Compound; Space group; System; Method; Remark; ΔE_sub [eV]
cubic AlFe2Ga; Pm-3m; Ge at the Ga position (site 1 of 2), 1 in 8; MACE-MPA-0 (machine-learned potential); -; -0.02
trigonal As3Ga3InSb; P3m1; Si at the Ga position (next to 1 As and 3 Sb), 1 in 12; DFT-r2SCAN; doubtful; 1.22
bridgmanite (magnesium metasilicate); -; Ta at the Mg position, 1 in 8; DFT (LDA); doubtful: it includes the strain energy of another functional's geometry; 8.19
rhombohedral C2HfTa; R-3m; W at the Ta position, 1 in 7; rev-vdW-DF2; -; 1.59
monoclinic Ca2RuSi2; C2/m; Ga at the Si position (3-fold site), 1 in 12; SevenNet-l3i5 (machine-learned potential); -; 0.63
tetragonal C4Nb2TaV; P4/mmm; Hf at the Nb position, 1 in 8; r²SCAN+SOC; doubtful; -0.83
trigonal CrFe3Sb4; P-3m1; In at the Sb position (next to 3 Cr and 3 Fe), 1 in 16; DFT-r2SCAN; doubtful: the run may have ended in a false, metastable or unconverged electronic or spin state; 0.26
hexagonal GaHfPt; P-62c; Ta at the Hf position, 1 in 12; DFT-PBEsol; -; 1.33
cubic Laves phase terbium dialuminide; -; In at the Al position, 1 in 16; PET-OMat-S (machine-learned potential); -; 0.38
monoclinic AlN6Sc3Y2; C2; Ga at the Sc position (site 2 of 3), 1 in 9; DFT-HSE06; -; 4.02
NbS8Sn3; -; Sb at the Nb position in a sheet, 1 in 4; DFT-HSE06; doubtful: it includes the strain energy of another functional's geometry; 1.95
tetragonal AgCu4Ge3La2; P-4m2; Ga at the Ge position (4-fold site), 1 in 12; DFT-PBEsol; -; 0.15
Cu5Al4; I4/mmm; Ni substituting for Cu (next to 4 Al and 8 Cu), 1 in 15; DFT-HSE06; -; -0.79
Pt2In3; P-3m1; Mn substituting for Pt, 1 in 12; DFT-PBEsol; -; 1.94
A15 trimolybdenum silicide; -; W at the Mo position, 1 in 24; vdW-DF2; doubtful: it includes the strain energy of another functional's geometry; 0.36
tetragonal Ni9SbZn2; P4/mmm; As at the Sb position, 1 in 4; DFT-PBEsol; -; -0.15
tetragonal CdSc2Se4; I41/amd; Ti at the Sc position, 1 in 8; MS0; doubtful: it includes the strain energy of another functional's geometry; 1.64
wolframite-type MgWO4; P2/c; La substituting for W, 1 in 8; r²SCAN+rVV10; -; 5.27
cubic C3Sc4; I-43d; Ru at the Sc position, 1 in 16; DFT-r2SCAN; -; 2.74
tetragonal C2N4Nb3Zr3; P4mm; Pb at the Nb position (site 1 of 3), 1 in 12; DFT-HSE06; doubtful: it includes the strain energy of another functional's geometry; 6.14
trigonal Mg3Nb6O11; P-3m1; Ta at the Nb position, 1 in 12; r²SCAN+D3(BJ); -; -0.03
luzonite AsCu3S4; -; Mo at the As position, 1 in 4; DFT-PBEsol; -; -1.04
K3H2F; Immm; Se substituting for F, 1 in 5; PBEsol+D3(BJ); doubtful: it includes the strain energy of another functional's geometry; 5.57
trigonal TaB2 (tantalum diboride); P-3m1; Mg at the Ta position, 1 in 18; optB88-vdW; doubtful: it includes the strain energy of another functional's geometry; 0.58